{"compound": "amorphous InGaZnO₄ (a-InGaZnO₄)", "system": "O atom (bonded to 2 In and 1 Ga; 2.94 Å from the defect) at an O vacancy holding one H (charge -1; as H on metal; the missing O was bonded to 2 In and 1 Ga; nearest metals Ga at 2.1 Å, Ga at 2.3 Å, In at 2.6 Å, In at 2.8 Å and In at 3.5 Å)", "method": "HSE06 on r²SCAN geometries", "remark": "such values missed their lab check; a learned potential made the glass; it may ionize in a larger cell; metals trap two of the electrons, and in HSE06 such forms are almost never as stable as charge +1", "C_Q(¹⁷O) [MHz]": 5.03}